crystal, case, functional, remark, result
"HfO2(-111) (monoclinic, hydroxylated, 2.3 terminal OH nm⁻² + 2.3 bridging OH nm⁻²)", "Ti atom (in Cl3Ti; bonded to 3 Cl, and to 2 O of the surface) of the adsorbed product of the step O-H* + TiCl4 → O-TiCl3* + HCl, at a coverage of 0.76/nm²", r2SCAN ΔSCF on r2SCAN+rVV10 geometries, not checked against measurements; the product may have lower forms; less sure for a transition metal in a compound, initial-state part of the Ti 2p3/2 shift (relative to Ti bonded to 4 Cl in gaseous TiCl4) -1.11 eV
"bare Si(100), with buckled dimers (p(2×2))", "Ti atom (in I3Ti; bonded to 3 I, and to 3 Si of the surface) of reacted TiI4 (split into I3Ti (on Si) and I (on Si)), coverage 0.85 per nm²", r2SCAN ΔSCF on r2SCAN+rVV10 geometries, not checked against measurements; other products may be lower; less sure for a transition metal in a compound, initial-state part of the Ti 2p3/2 shift (relative to Ti bonded to 4 I in gaseous titanium tetraiodide) -0.71 eV